Within ωB97M-V//ωB97X-D3(BJ), the reaction Y(SiH₃)₃(g) + e⁻ → Y(SiH₃)₂⁺(g) + SiH₃(g) + 2e⁻ (remark: not checked against measurements; a ground state's spin is unsure) is found to have a thermochemical threshold at 0 K of 8.70 eV.
Within r2SCAN+rVV10, layer-ordered wurtzite AlN with La on 8.33% of cation sites, all in every second (0001) cation layer (Al₄₄La₄N₄₈ cell relaxed to zero stress, P reversal in 48 f.u., lowest-energy path obtained with no constraints imposed) (remark: not checked against measurements) is found to have an energy barrier for polarization reversal of 75.6 meV per formula unit.